| crystal | system | theory | remark | result |
|---|---|---|---|---|
| hydroxylated α-cristobalite SiO2(101) (single silanols, 4.9 OH/nm²) | band of the C-C stretch of CH3 bonded to C (mixed with the rock of CH3 bonded to C; the 2nd highest in wavenumber of 3 such; one mode per cell) at the reacting site after the step O-H* + Mo(NtBu)2(NMe2)2 → O-Mo(NtBu)2(NMe2)* + HNMe2, 1.6 nm² cell | r2SCAN+rVV10 | not checked against measurements; the product may have lower forms | out-of-plane IR intensity per cell 0.2 km/mol |
| clean (-111) surface of HfO2 in the monoclinic phase | band of the antisymmetric deformation of CH3 bonded to Si (mixed with the umbrella of CH3 bonded to N; 4 modes per cell) at the reacting site after the step SiMe2(NMe2)2 → SiMe2(NMe2)* + NMe2*, 1.3 nm² cell | rev-vdW-DF2 | not checked against measurements; the product may have lower forms | out-of-plane IR intensity per cell 2.6 km/mol |
| amorphous InGaZnO4 with 6.9 OH per nm² | band of the Ga-O stretch of O bonded to Al, Ga and In (mixed with the Al-O stretch of O bonded to Al, Ga and In; skeletal bend at In bonded to five O; one mode per cell) at the reacting site before the step O-H* + O-AlMe2* → (O)2AlMe* + CH4 (earlier: AlMe3 monomer binds at O-H and loses Me as CH4), 1.2 nm² cell | rev-vdW-DF2 | not checked against measurements; one small patch, and a learned potential made the glass | out-of-plane IR intensity per cell 44 km/mol |
| pristine W(110) | band of the in-plane vibration of H bonded to three W (mixed with the up-and-down vibration of H bonded to three W; the higher in wavenumber of 2 such; one mode per cell) at the reacting site after the step EtSH → SEt* + H* (EtSH dissociates at a bond to H), 1.1 nm² cell | DFT (PBEsol) | not checked against measurements; the product may have lower forms | out-of-plane IR intensity per cell 0.0 km/mol |
| bare Mo(110) | band of the symmetric Mo-C stretch of CH bonded to two C and Mo (one mode per cell) at the reacting site after the step aniline → NHPh* + H* (aniline dissociates at a bond to H), 1.1 nm² cell | DFT (PBEsol) | not checked against measurements; the product may have lower forms | out-of-plane IR intensity per cell 0.5 km/mol |
| β-Si3N4(0001) with 6.0 NH2 and 6.0 NH per nm² | band of the antisymmetric C-H stretch of CH3 bonded to O (4 modes per cell) at the reacting site after the step N-H* + Si(nPr)(OMe)3 → N-Si(nPr)(OMe)2* + MeOH, 1.5 nm² cell | rev-vdW-DF2 | not checked against measurements; the product may have lower forms | out-of-plane IR intensity per cell 14 km/mol |
| pristine Ir(111) | band of the Ir-H stretch of IrH bonded to 9 Ir (one mode per cell) at the reacting site after the step OH* → O* + H* (earlier: OH is adsorbed alone), 1.0 nm² cell | rev-vdW-DF2 | not checked against measurements; the product may have lower forms | out-of-plane IR intensity per cell 0.1 km/mol |
| pristine Al(111) | band of the Al-Cl stretch of Cl bonded to Al and Mo (2 modes per cell) at the reacting site after the step MoCl5 → MoCl4* + Cl*, 1.1 nm² cell | rev-vdW-DF2 | not checked against measurements; the product may have lower forms | out-of-plane IR intensity per cell 4.8 km/mol |
| pristine Si(001)(2×1) | band of the torsion of SiH2 bonded to Si (mixed with the motion of the slab's own bonds; the lower in wavenumber of 2 such; one mode per cell) at the reacting site after the step Si2H6(g) → Si2H5* + H* (at the two atoms of one dimer (bare Si and bare Ge)), 2.4 nm² cell | r2SCAN+rVV10 | not checked against measurements; the product may have lower forms; less sure, as it couples to atoms that were held | out-of-plane IR intensity per cell 0.0 km/mol |
| bare Rh(111) | band of the in-plane vibration of H bonded to three Rh (the lower in wavenumber of 2 such; one mode per cell) at the reacting site before the step F* + H* → HF (earlier: HF dissociates at a bond to H), 1.0 nm² cell | r2SCAN+rVV10 | not checked against measurements | out-of-plane IR intensity per cell 0.0 km/mol |
| pristine Co(0001) | band of the bend of CH bonded to two C (mixed with the bend of CH bonded to two C and two Co; the highest in wavenumber of 3 such; one mode per cell) at the reacting site after the step aniline → NHPh* + H* (aniline dissociates at a bond to H), 0.8 nm² cell | DFT (PBEsol) | not checked against measurements; the product may have lower forms | out-of-plane IR intensity per cell 0.4 km/mol |
| hydroxyl-covered wurtzite-type ZnO(0001) with 5.6 bridged OH groups per nm² | band of the symmetric Mo-O stretch of O bonded to Mo and Zn (one mode per cell) at the reacting site after the step O-H* + MoO2Cl2 → O-MoO2Cl* + HCl, 1.1 nm² cell | DFT (PBEsol) | not checked against measurements; the slab has an unscreened polarization field; the product may have lower forms; rough, from few k-points | in-plane infrared intensity Ix + Iy per cell 5.6 km/mol |
| otherwise H-covered Ge(110) | band of the bend of GeH bonded to three Ge (2 modes per cell) beside the reacting site before the step AsH3(g) → AsH2* + H* (at two bonded surface atoms (bare Ge and bare Ge)), 1.4 nm² cell | rev-vdW-DF2 | not checked against measurements | out-of-plane IR intensity per cell 1.6 km/mol |
| hydroxylated cubic bixbyite Y2O3(111) at a bridging OH coverage of 3.1 per nm² | band of the skeletal bend at Y bonded to six O (mixed with the skeletal bend at Si bonded to three C and O; one mode per cell) at the reacting site after the step O-H* + SiMe3(NMe2) → O-SiMe3* + HNMe2, 1.9 nm² cell | r2SCAN+rVV10 | not checked against measurements; the product may have lower forms; less sure, as it couples to atoms that were held | out-of-plane IR intensity per cell 1.4 km/mol |
| pristine (010) face of beta-Ga2O3 | band of the rock of CH3 bonded to N (mixed with the antisymmetric deformation of CH3 bonded to N; the highest in wavenumber of 3 such; one mode per cell) at the reacting site after the step SiMe3(NMe2) → SiMe3* + NMe2*, 1.4 nm² cell | r2SCAN+rVV10 | not checked against measurements; the product may have lower forms | out-of-plane IR intensity per cell 0.9 km/mol |
| hydroxylated α-Al2O3(0001) (15.3 bridging OH/nm²) | band of the bend of CH bonded to two C (the 6th highest in wavenumber of 9 such; one mode per cell) at the reacting site after the step O-H* + SiPh(OMe)3 → O-SiPh(OMe)2* + MeOH, 1.4 nm² cell | DFT (PBEsol) | not checked against measurements; the product may have lower forms | out-of-plane IR intensity per cell 0.5 km/mol |